DFT results

compound  case  theory  remark  isotropic ¹⁷O hyperfine coupling [MHz]  principal ¹⁷O hyperfine value (smallest in size) [MHz]  principal ¹⁷O hyperfine value (middle in size) [MHz]  principal ¹⁷O hyperfine value (largest in size) [MHz]
amorphous 1:4:1 indium-gallium-zinc oxide  O atom (neighbours Ga at 1.84 Å (which has 3 O), Ga at 1.84 Å (4 O), Ga at 2.06 Å (5 O); 2.89 Å from the defect) at an O vacancy (charge +1; the missing O was bonded to 1 In and 2 Ga; nearest metals Ga at 1.5 Å, Ga at 1.8 Å, In at 2.2 Å, Ga at 3.4 Å and In at 3.4 Å)  r2SCAN  not checked against measurements; a learned potential made the glass; this form is never the stable one in HSE06  -48.0  -38.0  -38.7  -67.4